{"compound": "Mo2NbTaC4", "space_group": "Cm, no. 8", "method": "PET-OMAD-S (machine-learned potential)", "Ta3NbC4–NbMo3C4 mixing energy (Fmm2 endmembers as reference) [meV atom⁻¹]": -26.92}